IrRhCa2O6 (C2/m); hybrid DFT (HSE06); computed bandgap Eg for a single spin orientation: 3.62 eV
NpLa2Tl3Se6 (C2/m); r2SCAN+rVV10; first-neighbor distance r(Np–Se): 2.95 Å; first-neighbor distance r(La–Se): 3.01 Å; first-neighbor distance r(Tl–Se): 3.31 Å